DFT results

[PBE] rutile vanadium(IV) oxide (001) surface in P42/mnm, t_film = 4.3 Å: magnetic moment = 0.1 μ_B/atom
[PBE+D3(BJ)] TiNiCl6 in R3, 2D slab, 1-layer slab: magnetic moment = 0.2 μ_B/atom
[RPBE] BaCuF4 in Cmc21, (010) surface, 7.1 Å film (remark: doubtful): magnetic moment = 0.0 μ_B/atom
[WC] Ni in Fm-3m: magnetic moment = 0.6 μ_B/atom; vs expt.: saturation moment per atom 0.606 μB (extrapolated to 0 K)